DFT results

Crystal, System, Functional, Remark, Result
OH-terminated amorphous HfO2 (6.7 OH nm⁻²), "reaction O-H* + Hf(NMe2)4 → O-Hf(NMe2)3* + HNMe2 (Hf(NMe2)4 = tetrakis(dimethylamido)hafnium) at a full inhibitor layer of (3-aminopropyl)triethoxysilane (bound by APTES + H* → SiC7H18NO2* + C2H6O; 1.7 per nm²), cell footprint 1.19 nm², gas pressure set to 10 Pa", transition-state theory on optB88-vdW//r2SCAN+rVV10, "not checked against measurements; from a constrained structure, not a true saddle; one patch of a glass that a learned potential made; the true top may be higher; with estimated vibrations", log10 of the rate constant of the reaction from the adsorbed state in s⁻¹ (250 °C) -5.2
OH-terminated amorphous SiO2 (4.1 OH nm⁻²), "reaction [C6H5O3P]H* + MoO2Cl2 → [C6H5O3P]MoO2Cl* + HCl at a full inhibitor layer of phenylphosphonic acid (bound by PhPO3H2 + OH* → PC6H6O3* + H2O; 3.4 per nm²), cell footprint 1.45 nm², gas pressure set to 10 Pa", transition-state theory on rev-vdW-DF2//r2SCAN+rVV10, not checked against measurements; one patch of a glass that a learned potential made; the slab has a lower form; with estimated vibrations, "log10 of the net rate per site in s⁻¹, ignoring competing reactions (250 °C) -3.7; log10 of the net rate per site in s⁻¹, ignoring competing reactions (400 °C) -3.0; log10 of the net rate per site in s⁻¹, ignoring competing reactions (550 °C) -2.6"
clean TiN(100), "reaction Ru(EtCp)(NC4H4) → Ru(NC4H4)* + EtCp* (Ru(EtCp)(NC4H4) = (ethylcyclopentadienyl)(pyrrolyl)ruthenium), surface cell area 1.16 nm²", r2SCAN+rVV10, this method missed its lab check on barriers; crowded by its periodic images, transition-state energy (relative to the separated reactants) 0.01 eV; largest barrier from a minimum on the path itself 2.61 eV
clean Ru(0001), "reaction [C6H4FN]H* + Ru(EtCp)2 → [C6H4FN]Ru(EtCp)* + EtCpH (Ru(EtCp)2 = bis(ethylcyclopentadienyl)ruthenium) at a full inhibitor layer of FC6H4NH2 (bound by FC6H4NH2 → C6H5NF* + ½ H2; 2.5 per nm²), less one molecule per cell,, cell footprint 1.57 nm², gas pressure set to 10 Pa", transition-state theory on optB88-vdW//r2SCAN+rVV10, not checked against measurements; with estimated vibrations, log10 of the rate constant of the reaction from the adsorbed state in s⁻¹ (250 °C) -9.7
clean W(110), "reaction [C6H6N]* + TaCl5 → Cl* + [C6H6N]TaCl4* at a full inhibitor layer of aniline (bound by aniline → C6H6N* + ½ H2; 2.7 per nm²), surface cell area 1.48 nm²", r2SCAN+rVV10, an unconfirmed saddle, Bader charge of the reacting W atom at the transition state 0.29 e; Bader charge of the reacting N atom at the transition state -1.27 e; Bader charge of the reacting Ta atom at the transition state 2.38 e; Bader charge of the reacting Cl atom at the transition state -0.67 e